Computed values

reaction Al(CH3)3* → Al(CH3)2* + CH3* on Al/Ni-terminated NiAl(110) precovered with 8.5 CO per nm², cell cross-section 0.94 nm^2
functional: RPBE//rev-vdW-DF2
remark: it may split as it lands; the barrier may be far too high, as the top wasn't joined to the reactant; no saddle, as the path falls straight to the products; the reactant is unbound in this method, so this means little
activation energy along the proposed path, from the adsorbed reactant: 1.33 eV